First-principles data

compound; case; functional; remark; result
a-In-Zn-O (cation ratio In:Zn = 5:1); "O atom (neighbours Zn at 1.99 Å (which has 4 O), In at 2.10 Å (5 O), In at 2.20 Å (5 O), In at 2.38 Å (5 O); 3.97 Å from the defect) at an O vacancy (charge +2; the missing O was bonded to 4 In; nearest metals In at 2.2 Å, In at 2.2 Å, In at 2.4 Å, In at 2.4 Å and In at 3.0 Å)"; r2SCAN ΔSCF; "not checked against measurements; a learned potential made the glass; without the cell's charged background, about 0.2 eV higher per unit of positive charge"; O 1s BE shift vs. mean O BE of the defect-free film 0.67 eV
amorphous In-Ga oxide (In:Ga = 1:5); "O atom (of a hydroxyl; neighbours Ga at 1.91 Å (which has 5 O), Ga at 1.96 Å (5 O); H at 0.986 Å; 0.99 Å from the defect) at interstitial H (charge -1; as a hydroxyl; nearest metals Ga at 2.4 Å, Ga at 2.5 Å, Ga at 2.5 Å, Ga at 2.7 Å and Ga at 2.8 Å)"; HSE06 ΔSCF on r2SCAN geometries; "a learned potential made the glass; metals trap two of the electrons, and in HSE06 such forms are almost never as stable as charge +1; without the cell's charged background, about 0.2 eV higher per unit of positive charge"; O 1s BE shift vs. mean O BE of the defect-free film 1.25 eV
m-HfO₂(001)/a-SiO₂ heterostructure; "O atom (bonded to 2 Si at 1.63 Å and 1 Hf at 2.79 Å; 4.2 Å from the defect's centre; 1.7 Å into the amorphous SiO2 from the interface) at an O vacancy (charge +2; 0.6 Å into the amorphous SiO2 from the interface) in a stack"; HSE06 ΔSCF; "atoms' shifts narrowly missed their lab check; one small model of the interface; includes this model's interface dipole"; O 1s binding energy shift with respect to the average peak position within the monoclinic HfO₂ without the defect 2.40 eV
amorphous InGaZnO4 of low density (5.53 g/cm³); "O atom (neighbours Ga at 1.81 Å (which has 4 O), Ga at 1.83 Å (4 O), In at 2.26 Å (3 O); 2.77 Å from the defect) at an O vacancy with one H 2.5 Å away (charge -1; as H on metal; the missing O was bonded to 4 In; the metals nearest to the vacant site are In at 1.9 Å, In at 2.0 Å, In at 2.5 Å, In at 2.7 Å and Ga at 3.6 Å)"; HSE06 ΔSCF on r2SCAN geometries; "not checked against measurements; a learned potential made the glass; metals trap two of the electrons, and in HSE06 such forms are almost never as stable as charge +1; includes a lasting rearrangement of the glass; without the cell's charged background, about 0.2 eV higher per unit of positive charge"; O 1s BE shift vs. mean O BE of the defect-free film 0.12 eV
amorphous In-Ga-Zn oxide (In:Ga:Zn = 2:3:1); "O atom (neighbours Ga at 1.84 Å (which has 4 O), Ga at 1.86 Å (4 O), Ga at 2.00 Å (4 O); 3.69 Å from the defect) at interstitial H (charge -1; as H on metal; nearest metals Ga at 1.7 Å, Zn at 1.8 Å, Ga at 2.7 Å, Ga at 3.1 Å and In at 3.2 Å)"; LAK ΔSCF on r2SCAN geometries; "not checked against measurements; a learned potential made the glass; usually not the lowest form at this charge; without the cell's charged background, about 0.2 eV higher per unit of positive charge"; O 1s BE shift vs. mean O BE of the defect-free film 0.56 eV
o-Hf₀.₅Zr₀.₅O₂(100)/a-SiO₂ heterostructure; "O atom (bonded to 2 Hf at 2.01 to 2.28 Å and 1 Zr at 2.09 Å; 3.2 Å from the defect's centre; 2.9 Å into the orthorhombic Hf0.5Zr0.5O2 from the interface) at an O vacancy (charge -2; 4.5 Å into the orthorhombic Hf0.5Zr0.5O2 from the interface) in a stack"; HSE06 ΔSCF; "atoms' shifts narrowly missed their lab check; one small model of the interface; the alloy is an ordered stand-in"; ΔBE O 1s vs. the mean reference line in pristine orthorhombic Hf₀.₅Zr₀.₅O₂ -1.06 eV
OH-terminated m-ZrO₂(-111) (4.5 bridging OH nm⁻²); O atom (bonded to C) of intact adsorbed CO, adsorbed at an areal density of 0.75/nm²; HSE06 ΔSCF on r2SCAN+rVV10 geometries; "not checked against measurements; less sure, as electrons probably drifted into a level that the hole pulls down"; O 1s binding energy shift relative to O bonded to C in gas-phase CO -2.01 eV
TiN(001)/m-ZrO₂(010)/TiN(001) stack with 5.5 extra O atoms per nm²; "O atom (bonded to 3 Zr at 2.09 to 2.11 Å; 2.8 Å from the defect's centre; 4.7 Å into the monoclinic ZrO2(010) from the electrode's outer plane) at interstitial O (4.3 Å into the monoclinic ZrO2(010) from the electrode's outer plane) in a stack"; r2SCAN ΔSCF; "atoms' shifts narrowly missed their lab check; one small model of the interface; includes a wider rearrangement of the stack; the shift's zero is unsure by a few tenths of an eV"; ΔBE(O 1s) vs. the defect-free m-ZrO₂(010) mean at 3–5.5 Å from the metal -0.27 eV
bilayer of a-Al₂O₃ on top of a-SiO₂; "O atom (bonded to 1 H at 1.02 Å, 1 Si at 1.75 Å and 1 Al at 1.85 Å; bonded to the added H; 0.5 Å into the amorphous SiO2 from the interface) at interstitial H (charge +1; 0.1 Å into the amorphous Al2O3 from the interface) in a stack"; PBEsol ΔSCF on HSE06 geometries; "atoms' shifts narrowly missed their lab check; one small model of the interface; includes a wider rearrangement of the stack"; "O 1s chemical shift relative to the same atom in the absence of the defect 2.25 eV; O 1s core-level shift in the initial-state approximation, with respect to the same atom in the absence of the defect 2.14 eV; final-state (screening) contribution to the O 1s binding energy shift relative to the same atom in the defect-free structure 0.11 eV"
a-Ga-Zn-O (cation ratio Ga:Zn = 1:1); "O atom (of a hydroxyl; neighbours Ga at 1.95 Å (which has 5 O), Zn at 2.07 Å (5 O); H at 0.976 Å; 0.98 Å from the defect) at an O vacancy holding two H (charge +2; as one H on metal and a hydroxyl; the missing O was bonded to 2 Ga and 1 Zn; nearest metals Ga at 1.5 Å, Zn at 2.4 Å, Ga at 2.5 Å, Zn at 3.1 Å and Zn at 3.3 Å)"; HSE06 ΔSCF on r2SCAN geometries; "a learned potential made the glass; without the cell's charged background, about 0.2 eV higher per unit of positive charge"; O 1s BE shift vs. mean O BE of the defect-free film 1.24 eV
monoclinic HfO₂; Sr-for-Hf substitution paired with a F interstitial (Sr_Hf–Fᵢ), charge -3, atom: O with 3 Hf at 1.97 to 2.85 Å, 1 O at 2.39 Å, 1 F at 2.41 Å and 1 Sr at 2.41 Å, 2.4 Å from the defect; r2SCAN ΔSCF; such values missed their lab check; "O 1s core-level shift relative to the same site in the perfect crystal -1.50 eV; O 1s core-level binding energy shift relative to the average over O sites in the perfect crystal -1.74 eV; O 1s BE shift due to initial-state effects, relative to the same lattice site in the pristine bulk -1.45 eV; final-state term of the O 1s CLS (referenced to the equivalent site in the defect-free bulk) -0.05 eV"
monoclinic HfO₂(010) sandwiched between TiN(001) electrodes; "O atom (bonded to 1 Mg at 2.05 Å and 3 Hf at 2.11 to 2.19 Å; bonded to the added Mg; 4.3 Å into the monoclinic HfO2(010) from the electrode's outer plane) at Mg on Hf's site (3.2 Å into the monoclinic HfO2(010) from the electrode's outer plane) in a stack"; r2SCAN ΔSCF; "atoms' shifts narrowly missed their lab check; one small model of the interface; the stack has a lower, rebuilt form"; O 1s chemical shift relative to the same atom in the absence of the defect -0.29 eV
bilayer of a-HfO₂ on top of a-Al₂O₃; "O atom (bonded to 3 Al at 1.77 to 1.92 Å; 4.6 Å from the defect's centre; 2.5 Å into the amorphous Al2O3 from the interface) at an O vacancy (charge +2; 0.1 Å into the amorphous Al2O3 from the interface) in a stack"; HSE06 ΔSCF; "atoms' shifts narrowly missed their lab check; one small model of the interface; includes a wider rearrangement of the stack; atoms move off their sites; a lower structure may be missing"; O 1s chemical shift relative to the same atom in the absence of the defect 1.20 eV
GeO2 on Ge(001); "O atom (bonded to 2 Ge at 1.77 to 1.83 Å with an angle of 134°; 2.8 Å from the defect's centre; 4.8 Å into the amorphous GeO2 from the interface) at an O vacancy (charge 0; 3.5 Å into the amorphous GeO2 from the interface) in a stack"; r2SCAN ΔSCF on HSE06 geometries; "atoms' shifts narrowly missed their lab check; one small model of the interface; a final state kept from drawing electrons into an empty level"; O 1s chemical shift from the average binding energy in the bulk-like region of the amorphous GeO₂ in the absence of the defect -0.15 eV
Ga₂O₃ with an amorphous structure; "O atom (neighbours Ga at 1.83 Å (which has 4 O), Ga at 1.88 Å (4 O), Ga at 1.90 Å (4 O); 3.37 Å from the defect) at an O vacancy holding one H (charge -1; as H on metal; the missing O was bonded to 3 Ga; nearest metals Ga at 1.9 Å, Ga at 2.0 Å, Ga at 2.2 Å, Ga at 3.0 Å and Ga at 3.2 Å)"; HSE06 ΔSCF on r2SCAN geometries; "not checked against measurements; a learned potential made the glass; metals trap two of the electrons; without the cell's charged background, about 0.2 eV higher per unit of positive charge"; O 1s BE shift vs. mean O BE of the defect-free film 0.40 eV
A-type La₂O₃; Y-for-La substitution paired with a native O interstitial (Y_La–Oᵢ), charge +2, on the O site with 4 La at 2.37 to 2.45 Å, atom: O with 1 O at 1.48 Å and 5 La at 2.54 to 3.03 Å, bonded to the defect's own O; PBEsol ΔSCF on r2SCAN geometries; such values missed their lab check; "O 1s core-level shift relative to the same site in the perfect crystal 3.31 eV; O 1s core-level binding energy shift relative to the average over O sites in the perfect crystal 3.05 eV"